ordered Mg0.4Cd0.6S(100) [No. 119], film 6.1 angstroms in thickness by PET-OMat-S (machine-learned potential) -> surface energy γ 0.46 J/m2
Ti2W(110) [No. 139], film 13.5 angstroms in thickness by EAM (force field) -> surface energy γ 1.71 J/m2
MgZn2O3(010) [No. 9], film 4.8 angstroms in thickness by r²SCAN -> surface energy γ 1.36 J/m2
Ru3Rh3Co2 [R-3m], (11-20) surface, 4.0 Å film by GGA-PBEsol -> surface energy γ 2.91 J/m2
Cd6SSe4Te [C2], (100) surface, 19.4 Å film by PET-MAD-S 1.6 (machine-learned potential) -> surface energy γ 0.37 J/m2
AcHO2(100) [No. 11], film 17.3 angstroms in thickness by GGA-PBEsol -> surface energy γ 0.52 J/m2
FeN4 (iron tetranitride) [No. 2], (110) face, film 3.6 angstroms in thickness by PBEsol+SOC (remark: doubtful: it includes the strain energy of another functional's geometry) -> surface energy γ -0.10 J/m2
W2RuIr4Cu(11-20) [No. 156], film 4.1 angstroms in thickness by r²SCAN -> surface energy γ 3.05 J/m2
Ca4PbTe5(110) [No. 139], film 9.5 angstroms in thickness by r²SCAN+rVV10 -> surface energy γ 0.45 J/m2
LaPtAs(11-20) [No. 187], film 10.8 angstroms in thickness by r²SCAN+rVV10 (remark: doubtful: it includes the strain energy of another functional's geometry) -> surface energy γ 1.41 J/m2
RhSn4(110) [No. 142], film 4.4 angstroms in thickness by PET-OMAD-S (machine-learned potential) -> surface energy γ 0.76 J/m2
CaTl2Br4(001) [No. 12], film 15.8 angstroms in thickness by HSE -> surface energy γ 0.05 J/m2
ZrAuGa(001) [No. 62], film 11.8 angstroms in thickness by PET-OMat-S (machine-learned potential) -> surface energy γ 1.62 J/m2
IrB (iridium monoboride) [No. 63], (100) face, film 8.1 angstroms in thickness by DFT-LDA (remark: doubtful: it includes the strain energy of another functional's geometry) -> surface energy γ 2.99 J/m2
Ag2AuGaF6(010) [No. 12], film 8.5 angstroms in thickness by SevenNet-l3i5 (machine-learned potential) -> surface energy γ 0.21 J/m2
ScAgZn2 [F-43m], (110) surface, 11.3 Å film by DFT-LDA (remark: doubtful: it includes the strain energy of another functional's geometry) -> surface energy γ 1.49 J/m2
Sc3AsTe [P21/m], (010) surface, 3.9 Å film by r²SCAN -> surface energy γ 1.04 J/m2
Cd3ZnSTe3 [R3m], (11-20) surface, 6.6 Å film by DFT-LDA (remark: doubtful: it includes the strain energy of another functional's geometry) -> surface energy γ 0.41 J/m2
In4GaAsSb4(100) [No. 119], film 9.0 angstroms in thickness by GGA-PBEsol -> surface energy γ 0.46 J/m2
face-centered cubic nickel(111), film 10.0 angstroms in thickness by CHGNet 0.3.0 (machine-learned potential) -> surface energy γ 1.72 J/m2 [experiment: Ni (fcc, Fm-3m): mean surface energy = 2.27 J/m² (best value, extrapolated to 0 K)]
LaAuS2(010) [No. 12], film 11.5 angstroms in thickness by MACE-MPA-0 (machine-learned potential) -> surface energy γ 0.48 J/m2
Sc4PdGa3(110) [No. 123], film 7.0 angstroms in thickness by PET-OMat-S (machine-learned potential) -> surface energy γ 1.14 J/m2
BaSrMgAs2 [Cmc21], (110) surface, 13.1 Å film by r²SCAN+SOC (remark: doubtful: it includes the strain energy of another functional's geometry) -> surface energy γ 0.91 J/m2
Ba2In6Sn(11-20) [No. 164], film 13.5 angstroms in thickness by SG4 (remark: doubtful: it includes the strain energy of another functional's geometry) -> surface energy γ 0.61 J/m2
AgSnCl3(10-10) [No. 148], film 4.1 angstroms in thickness by HSE -> surface energy γ 0.03 J/m2
TiNbGe(101) [No. 129], film 9.7 angstroms in thickness by r²SCAN -> surface energy γ 2.52 J/m2
WTiSi2C4(11-20) [No. 156], film 4.7 angstroms in thickness by HSE12s (remark: doubtful: it includes the strain energy of another functional's geometry) -> surface energy γ 2.30 J/m2
Na2TiNi2S4(010) [No. 12], film 3.5 angstroms in thickness by r²SCAN -> surface energy γ 0.41 J/m2
LaAu2GaSn(100) [No. 129], film 6.8 angstroms in thickness by DFT-LDA (remark: doubtful: it includes the strain energy of another functional's geometry) -> surface energy γ 1.18 J/m2
AuAgIn(110) [No. 107], film 10.1 angstroms in thickness by SevenNet-l3i5 (machine-learned potential) -> surface energy γ 0.36 J/m2
HfTiNbN3(11-20) [No. 156], film 6.2 angstroms in thickness by HSE (remark: doubtful: it includes the strain energy of another functional's geometry) -> surface energy γ 2.59 J/m2
La6SbTe3S2(010) [No. 12], film 19.6 angstroms in thickness by WC (remark: doubtful: it includes the strain energy of another functional's geometry) -> surface energy γ 0.98 J/m2